Q: What does HSE06 with spin-orbit coupling where it matters give for AlCl₂I in C2/m, #12 (carriers: electrons)?
A: The CBM effective mass is 0.53 m₀.

Task: estimate the r²SCAN result for Lu₂MoO₆ in C2/c, #15.
Answer: total magnetic moment per atom 0.00 Bohr magnetons per atom